According to PET-OMat-S (machine-learned potential), the beryllium iron silicide BeFe2Si in P4/mmm has a bulk modulus of 201 GPa. According to TASK, CuAl2PSe2 in I-4m2 has a hole mass (harmonic mean over directions) of 0.788 m_e.